DFT results

We ran DFT-PBEsol on BaMgGa intermetallic (space group #129) (in the BaMgSi lattice) and found that its resistivity from phonons at 300 K (in the basal plane) is 46.08 μΩ cm, its resistivity from phonons at 300 K (along c) is 284.2 μΩ cm, its electron-phonon coupling constant λ is 0.508 and its electrons' mean free path at 300 K is 3.423 nm.